DFT results

Q: What does HSE06-D3(BJ)//r2SCAN+rVV10 give for the reaction O-H* + SiMe2(NMe2)2 → O-SiMe2(NMe2)* + HNMe2 (first ligand exchange) on α-cristobalite SiO2(101) with single silanols (one OH per surface Si) at 4.9 per nm² (1.63 nm² supercell) (remark: not checked against measurements; includes a rearrangement after desorption; the by-product is still bonded)?
A: The desorption energy of the volatile product is -0.64 eV.